crystal; symmetry; system; method; remark; result
AlH3(N(CH3)3) adsorbed on Al-terminated Al3Ta(110) precovered with 8.6 CH3O per nm²; -; surface cell area 1.4 nm²; rev-vdW-DF2; "this method missed its lab check on clean surfaces; an adsorbed state may be short-lived; it may split as it lands; the layer has a lower arrangement that the search missed"; adsorption energy (negative if bound) -0.34 eV
(CH₃)₂NNH₂ adsorbate on Ir(111) precovered with acetylacetonate (acac) at an areal density of 3.1 nm⁻²; -; 1.61 nm² cell, acac: acetylacetonate; rev-vdW-DF2; "this method missed its lab check on clean surfaces; the layer has a lower arrangement that the search missed; the search may have missed a lower arrangement of the layer; the clean surface's cell may differ in width; it binds differently on the clean surface"; change in adsorption energy from the clean surface (positive if weaker) 1.41 eV
Si–O bond cleavage in Si(OH)F₂-OSiH₃ (SiO₂ cluster model) by two HF molecules in aqueous solution; -; 1 M pre-complexed etchant, +3 explicit H2O, associative route; ωB97M-V/C-PCM//B3LYP-D4; this method missed its lab check; Gibbs energy of the reactant complex relative to the separated reactants (25 °C) 30.6 kJ/mol
cubic carbon (C); Fd3̄m; pair made of a substitutional Ge impurity and a substitutional Mg impurity (Ge(C)–Mg(C)), charge +1, spin 1/2, about Cs symmetry, nucleus: C with 4 C at 1.48 to 1.57 Å, 1.48 Å from the atom with the most spin, mean of 2 alike; HSE06; -; "principal ¹³C hyperfine value (smallest in size) -7.63 MHz; principal ¹³C hyperfine value (middle in size) -15.2 MHz; principal ¹³C hyperfine value (largest in size) -16.4 MHz; core-polarization part of the isotropic ¹³C hyperfine coupling -1.07 MHz"
cleavage of the LaCl₃–pyridine dative bond in gas-phase LaCl₃(py), giving LaCl₃ + pyridine; -; py: pyridine; r2SCAN-D4//ωB97X-D3(BJ); not checked against measurements; bond dissociation energy at 0 K 1.34 eV
Si dangling bond (backed by two O and one Si) with added S near the interface of SiO2 on Si(001) (model 2); -; at a depth of 0.9 Å in amorphous SiO₂ from interface 1; r2SCAN; "one site in one model; a lower structure may be missing; the passivant also bonds to other atoms; includes a wider rearrangement of the stack; its rebonding leaves an atom further out short of a bond; the same calculation in HSE06 missed its lab check"; transition level above valence band of Si (0/-1) 0.15 eV
tetragonal zirconium trialuminide (Al₃Zr); I4/mmm; self-supporting film (orientation (001), thickness 1.94 nm), D0₂₃ structure, 13 atomic layers, Al-terminated on both faces with the cut 2.14 Å above the next Al/Zr layer, 300 K, current along [010], projected onto atomic spheres; r2SCAN; -; share of the ballistic conductance (layer 7 from the top, Al) 2.9 %
tetragonal AlGaSb₂; P4̄m2; Mo interstitial (Moᵢ), alloy with an ordered atomic arrangement; r2SCAN+rVV10; -; "distance from the Mo atom to its nearest neighbour, Ga (charge +2) 2.68 Å; distance from the Mo atom to its nearest neighbour, Ga (charge +1) 2.66 Å; distance from the Mo atom to its nearest neighbour, Ga (charge 0) 2.62 Å"
zinc(II) oxide (ZnO); -; pair made of a Na-for-Zn substitution and a vacancy on the O sublattice (Na(Zn)–V(O)), spin-polarized, total moment 0 μB at charge state +1 and 1 μB at charge state 0; HSE06; "one charge is never the lowest (negative U); such values missed their lab check"; "relaxation energy (charge +1, from the geometry of charge 0) 1.26 eV; Huang Rhys factor (charge +1, from the geometry of charge 0) 77; effective phonon energy (charge +1, along the +1/0 configuration coordinate) 14 meV; effective phonon energy (charge 0, along the +1/0 configuration coordinate) 15 meV; emission width at 0 K (hole capture at charge 0) 0.41 eV"
amorphous In-Zn-O with In:Zn = 2:1; -; "In atom (bonded to 4 O; 3.47 Å from the defect) at interstitial H (charge -1; as H on metal; nearest metals In at 1.8 Å, In at 1.8 Å, In at 3.2 Å, In at 3.5 Å and In at 3.6 Å)"; HSE06 on r2SCAN geometries; "such values missed their lab check, which had only other elements; a learned potential made the glass; usually not the lowest form at this charge; includes a lasting rearrangement of the glass"; quadrupole coupling C_Q of ¹¹⁵In 251 MHz
pristine copper (111) substrate; -; "C atom (in C5H4; bonded to H and 2 C, and to Cu of the surface; one of 4 alike) of the adsorbed product of the step C5H5* → C5H4* + H* (earlier: Cp is adsorbed alone), adsorbate coverage of 1.14 per nm²"; PBEsol ΔSCF on r2SCAN+rVV10 geometries; "not checked against measurements; the product may have lower forms"; core-level C 1s binding-energy shift (relative to C bonded to H and 2 C in gaseous CpH, C-C 1.35 to 1.46 Å, after adding the adsorbate-free surface's work function) -1.77 eV
a-In–Ga–Zn–O with cation ratio In:Ga:Zn = 2:3:1; -; "O atom (bonded to 2 In, 1 Ga and 1 Zn; 2.69 Å from the defect) at an O vacancy holding one H (charge -1; as H on metal; the missing O was bonded to 1 In, 1 Ga and 1 Zn; nearest metals In at 1.8 Å, Zn at 2.1 Å, Ga at 2.3 Å, In at 3.2 Å and In at 3.3 Å)"; LAK on r2SCAN geometries; "such values missed their lab check; a learned potential made the glass; it may ionize in a larger cell; metals trap two of the electrons, and in HSE06 such forms are almost never as stable as charge +1; includes a lasting rearrangement of the glass"; quadrupole coupling C_Q of ¹⁷O -2.42 MHz
silicon (Si); -; pair made of a substitutional Bi impurity and a Si self-interstitial (Bi(Si)–Siᵢ), charge 0, spin 1/2, about Cs symmetry, nucleus: Si with 4 Si at 2.29 to 2.36 Å, 3.69 Å from the atom with the most spin, mean of 2 alike; DD-PBE0 on HSE06 geometries; -; net spin on the atom (in its Voronoi cell) 0.018 electrons
aqueous conversion of [Hf(C6H4O2)(H2O)6]²⁺ (dodecahedral, singlet, ligand bound by 2 phenolic O) to [Hf(C6H5O2)(OH)(H2O)5]²⁺ (dodecahedral, singlet, ligand bound by 1 phenolic O and 1 phenolic OH, protonated at coordinated phenolic O); -; "balanced by liquid water; ligand, in any protonation state: catecholate"; PBE0-D3(BJ)/SMD//B3LYP-D4 with no outer waters; not checked against measurements; standard Gibbs energy change at 25 °C 11.8 kJ/mol
Dy2O3; Ia-3; Ti on Dy's site, on the 8a site with 6 O neighbours at a mean 2.28 Å, with the pure elements as reservoirs; rev-vdW-DF2 with HSE06 band edges; "the guest's 4f shell is frozen; not checked against measurements"; formation energy with Fermi level in mid gap 1.01 eV
diamond-cubic Ge; Fd-3m; C on Ge's site next to C on Ge's site, net spin 0 μB at charge -2 and 1 μB at charge -3, in a metastable form at charge -2; r2SCAN; "a lower electronic state was found; the pair isn't bound at some charges; such values missed their lab check"; emission width at 0 K (hole capture at charge -3) 0.07 eV
tetragonal hafnium orthosilicate (HfSiO₄); I4₁/amd; Zn-for-Hf substitution (Zn(Hf)), spin-polarized, total moment 2 μB at charge state +2 and 1 μB at charge state +1; DD-r2SCAN; the same atoms are lower as another defect; "transition level above valence band (+2/+1) 0.82 eV; transition level below conduction band (+2/+1) 7.76 eV"
HfZrO4; Pc; Sc on Hf's site next to Si on Hf's site, polar orthorhombic phase, Hf and Zr in alternate (001) planes, charge -1, atom: O with 2 Zr at 2.05 to 2.15 Å, 1 Sc at 2.06 Å and 1 Si at 2.66 Å, 2.1 Å from the defect; PBEsol ΔSCF on r2SCAN geometries; such values missed their lab check; "core-level O 1s binding-energy shift (relative to the same site in the perfect crystal) -0.88 eV; core-level O 1s binding-energy shift (relative to the mean over O's sites in the perfect crystal) -0.66 eV"
a free-standing (-111) film of 6 cation layers cut from monoclinic (P21/c) Hf0.5Zr0.5O2; -; Hf and Zr in alternate planes, with 2 H2O taken up on each face, doped with 1 Ti for Hf per 44 Å² cell, dopants in the outermost cation layer at the face with the higher vacuum level before doping; one-shot HSE06 on r2SCAN+rVV10 orbitals and geometries; not checked against measurements; solution energy (taking up rutile TiO2 and giving off monoclinic HfO2) 0.264 eV per Ti
amorphous In-Zn oxide (In:Zn = 5:1); -; "Zn atom (bonded to 4 O; 2.55 Å from the defect) at interstitial H (charge -1; as a hydroxyl; nearest metals Zn at 2.5 Å, Zn at 2.7 Å, In at 2.8 Å, In at 2.8 Å and In at 2.9 Å)"; HSE06 on r2SCAN geometries; "such values missed their lab check; a learned potential made the glass; it may ionize in a larger cell; metals trap two of the electrons, and in HSE06 such forms are almost never as stable as charge +1"; quadrupole coupling C_Q of ⁶⁷Zn -22.6 MHz
a-In–Ga–Zn–O with cation ratio In:Ga:Zn = 1:1:4; -; "Zn atom (bonded to 4 O; 3.64 Å from the defect) (the lower in shift of 2 such) at interstitial H (charge -1; as a hydroxyl; nearest metals Ga at 2.4 Å, Ga at 2.6 Å, Ga at 2.6 Å, Zn at 2.7 Å and Zn at 2.8 Å)"; r2SCAN; "not checked against measurements; a learned potential made the glass; it may ionize in a larger cell; metals trap two of the electrons, and in HSE06 such forms are almost never as stable as charge +1; includes a lasting rearrangement of the glass; without the cell's charged background, about 0.2 eV higher per unit of positive charge; with the core hole its sign may differ"; "initial-state Zn 1s binding-energy shift (relative to its element's mean in the defect-free film) -0.14 eV; initial-state Zn 1s binding-energy shift (relative to the same atom without the defect) -0.19 eV"
α-Al2O3; R-3c; C on O's site, net spin 2 μB at charge 0 and 1 μB at charge -1; HISS; -; "mass-weighted displacement ΔQ between the charge states (0/-1) 1.53 amu^½ Å; largest displacement of an atom between the charge states (0/-1) 0.11 Å"
hexagonal molybdenum phosphide (MoP); P6̄m2; interstitial C (Cᵢ) diffusion, fastest diffusion direction, in the (001) plane, p(CH₄) = p(H₂) = 1 bar, assuming a dilute solution and no compound formation; PBEsol + harmonic transition-state theory on rescaled r2SCAN geometries and vibrations; not checked against measurements; "log10 of the permeability in atoms/(m s) (100 °C) -53.2; log10 of the permeability in atoms/(m s) (400 °C) -17.2; log10 of the permeability in atoms/(m s) (800 °C) -0.3"
monoclinic HfO2; P21/c; Sc on Hf's site next to interstitial H, charge +1, spin 1/2, about C1 symmetry, nucleus: Hf with 7 O at 2.02 to 2.26 Å, 2.15 Å from the atom with the most spin; r2SCAN on HSE06 geometries; -; net spin on the atom (in its Voronoi cell) -0.013 electrons